{"formula": "UCoGa₅", "sg": "#123", "xc": "TM", "net magnetization [μ_B/atom]": 0.0}
{"formula": "Ca₂NiO₃Br", "sg": "#129", "xc": "HISS", "net magnetization [μ_B/atom]": 0.1}
{"formula": "Rb2CuNiCl6", "sg": "P-3m1", "case": "+1% biaxial strain in the (0001) plane", "xc": "GGA-PBEsol", "net magnetization [μ_B/atom]": 0.2}
{"formula": "MnIr₃O₈", "sg": "#166", "case": "+1% [11-20] uniaxial strain", "xc": "HSE06 hybrid DFT", "remark": "doubtful: the cells may be in different spin or electronic states, so their differences needn't come from the stated change", "net magnetization [μ_B/atom]": 0.2}
{"formula": "Zr₂FeCo₂", "sg": "#71", "xc": "GGA-PBEsol", "net magnetization [μ_B/atom]": 0.5}
{"formula": "Co₄Pd₃Ni₃", "sg": "#156", "case": "-1% [11-20] uniaxial strain", "xc": "GGA-PBEsol", "net magnetization [μ_B/atom]": 1.0}
{"formula": "SnMnS₃", "sg": "#11", "xc": "DFT-LDA", "net magnetization [μ_B/atom]": 0.5}
{"formula": "PbMoF6", "sg": "P312", "case": "+3% uniaxial strain along [0001], other dimensions held", "xc": "r2SCAN meta-GGA", "net magnetization [μ_B/atom]": 0.2}
{"formula": "EuSrTi₂O₆", "sg": "#121", "xc": "GGA-PBEsol", "net magnetization [μ_B/atom]": 0.7}
{"formula": "Sr2Cr2O5", "sg": "Pmmm", "case": "on the lattice of Sr2Ti2O5", "xc": "DFT-LDA", "net magnetization [μ_B/atom]": 0.6}
{"formula": "ScVTa₂O₈", "sg": "#3", "case": "-1.5% isotropic strain within the (001) plane", "xc": "SCAN+rVV10", "net magnetization [μ_B/atom]": 0.2}
{"formula": "Fe4Ni3", "sg": "I4/mmm", "case": "-2.4% uniaxial strain along [001]", "xc": "GGA-PBEsol", "net magnetization [μ_B/atom]": 1.6}
{"formula": "Rb2MoWCl12", "sg": "R-3m", "case": "+4.5% biaxial strain in the (0001) plane, other dimensions held", "xc": "GGA-PBEsol", "net magnetization [μ_B/atom]": 0.1}
{"formula": "Fe6CdSi", "sg": "R-3m", "case": "spins ferromagnetic", "xc": "rVV10", "net magnetization [μ_B/atom]": 1.5}
{"formula": "Ir₃Co₄Ru", "sg": "#8", "xc": "r2SCAN meta-GGA", "net magnetization [μ_B/atom]": 1.3}
{"formula": "LuCoGaO₄", "sg": "#8", "case": "3 GPa", "xc": "Hartree-Fock", "net magnetization [μ_B/atom]": 0.0}